Within DFT-r2SCAN, PbHf₂₄Ge₇O₆₄ (#111) is found to have a V/N of 11 A^3/atom.

the (001) PbSn₃ surface (#115) was studied in r2SCAN+rVV10, where its surface energy equals 0.6 J m⁻².

AgIn3As2Se2 (Fmm2) was studied in r2SCAN+rVV10, where its V/N equals 28 A^3/atom.

Ca₂PN₃ (#64) was studied in DD-RSH-CAM, where its theoretical DD-RSH-CAM direct–fundamental gap difference Eg,dir − Eg equals 0.04 eV.

Hf₂TcGa₂ (#55) was studied in DFT-r2SCAN, where its crystallographic density Dx equals 11.50 g/cm3, its energy relative to competing phases equals -6 meV per atom, its E_coh per atom equals 5.51 eV/atom and its electronic density of states at the Fermi level N(EF) equals 0.37 per eV per atom.

NiAuBi2 (P-3m1) was studied in r2SCAN+rVV10, where its ΔHf equals 0.0 eV/atom.

Within DFT-r2SCAN, LaFe₂Al₂B (#123) is found to have a V/N of 16 A^3/atom.

Mg₂Mn₂Ta₂O₉ (#165) (gap: HSE06, wavelength: 589, thickness: 500) was studied in r2SCAN with independent particles and HSE06's gap, at long wavelengths, where its n(0) (IPA) equals 2.00 and its zero-frequency birefringence at the independent-particle level equals 0.055.

Within DFT-r2SCAN, Sc₂OsIr (#225) is found to have a modulus of rigidity of 86 GPa and a Young's modulus E of 222 GPa.

the (151) TbSnGe surface (#63) was studied in DFT-r2SCAN, where its workfunction equals 3.6 eV.

La3Si2O7Cl3 (P21) was studied in DFT-r2SCAN, where its crystallographic density Dx equals 4.67 g/cm3, its energy relative to competing phases equals -9 meV per atom and its E_coh per atom equals 6.32 eV/atom.

Within DFT-r2SCAN, Rh3BSb (P63/m) is found to have a modulus of rigidity of 65 GPa and a Young's modulus E of 171 GPa.

La₂Si₃O₉ (#176) was studied in DD-RSH-CAM with spin-orbit coupling, where its theoretical DD-RSH-CAM direct–fundamental gap difference Eg,dir − Eg equals 0.24 eV.

MgFe(CO3)2 (R-3) was studied in r2SCAN+U, where its V/N equals 10 A^3/atom.

Within DFT-r2SCAN, Ag16Zn8SnSi7O32 (P1) is found to have a ΔHf of -1.5 eV/atom.

HgCd₁₆Zn₇Se₁₆S₈ (#6) was studied in HSEsol, where its total magnetic moment per atom equals 0.0 Bohr magnetons per atom.

the (101̄7) La₂C surface (#166) was studied in DFT-PBEsol, where its workfunction equals 2.5 eV.

Within DFT (LDA), MgTa₂N₃ (#193) is found to have a crystallographic density Dx of 11.98 g/cm3, an energy relative to competing phases of -100 meV per atom and an electronic density of states at the Fermi level N(EF) of 0.01 per eV per atom.

Ac₅C₂Br₉ (#2) was studied in DFT-HSE06, where its theoretical energy band gap equals 2.1 eV.

Lu₂Mo₄O₁₅ (#14) was studied in DFT-HSE06, where its theoretical minimum direct band gap equals 5.01 eV, its crystallographic density Dx equals 4.88 g/cm3 and its energy relative to competing phases equals 21 meV per atom.

Within HSE06, as a correction to r2SCAN+rVV10, the (101̄0) Na₂GeTeO₆ surface (#163) is found to have an ionisation energy calculated with HSE06 of 7.88 eV and an EA (HSE06) of 2.69 eV.

Within DFT-r2SCAN, paramontroseite VO₂ is found to have a modulus of rigidity of 60 GPa and a Young's modulus E of 148 GPa.

the (1̄11) Ba₃SrSb₂O₉ surface (#2) was studied in DFT-r2SCAN (remark: perhaps lowered by a distortion), where its surface energy equals 1.1 J m⁻².

Within DFT-r2SCAN, BaPd₂Ge (#59) is found to have a ΔHf of -0.7 eV/atom.

Within r2SCAN+rVV10, ZrTiPd (Amm2) (remark: the magnetic order is undecided) is found to have a largest atom-resolved magnetic moment of 0.36 μB, a volume magnetization μ0M of 0.05 T, an absolute spin polarisation at the Fermi level of 2 % and an energy change from FM to the most stable non-FM ordering of 1 meV per magnetic atom.

Within r2SCAN+rVV10, ordered Mg₀.₅Cd₀.₅Se (#115) is found to have a crystallographic density Dx of 4.51 g/cm3, an energy relative to competing phases of 12 meV per atom and an E_coh per atom of 3.22 eV/atom.

Within DFT-r2SCAN, filled beta-Mn-type Mo₃Pt₂N is found to have a modulus of rigidity of 141 GPa and a Young's modulus E of 369 GPa.

the (150) BaZnOSe surface (#63) was studied in DFT-r2SCAN, where its surface energy equals 0.5 J m⁻².

the (321) cubic quadruple perovskite SrMn₇O₁₂ surface was studied in DFT-r2SCAN, where its surface energy equals 1.4 J m⁻².

Within r2SCAN+rVV10, the (110) AgGaTe₂ surface (#122) is found to have a semilocal electron affinity χ = E_vac − EC of 4.35 eV and a VBM depth below vacuum (semi-local functional) of 5.13 eV.

Within r2SCAN+rVV10, Na₂Y(CO₃)F₃ (#61) is found to have a bulk modulus B of 68 GPa.

The (103) surface of BaMg5Cu2 (Immm) was studied in DFT-r2SCAN, where its r2SCAN-calculated energy of nondissociative adsorption of H₂ equals -0.07 eV.